Calculations on tetragonal Ir2NiW (I4/mmm, tetragonal) with SevenNet-0 (machine-learned potential) yield a Hill shear modulus of 74.80 GPa, an E_Hill of 206.4 GPa, a single-crystal elastic constant C11 of 348.5 GPa, a single-crystal elastic constant C12 of 272.1 GPa, a single-crystal elastic constant C13 of 257.6 GPa and a single-crystal elastic constant C33 of 313.9 GPa.

With DFT-PBEsol, we obtain for In5P2As3 (Imm2) an incompressibility of 60 GPa.